Computed values

Formula; Space group; Method; First-step O2 uptake by mass [%]
CsSbTe3; P21/c; r²SCAN+rVV10; 1.3